Task: estimate the WC result for Al2Ga2GeSb2Te (C2) (remark: doubtful: it includes the strain energy of another functional's geometry).
Answer: formation energy referenced to the I-42m phases of Ga4GeSb2Te and Al4GeSb2Te 2.554 meV per atom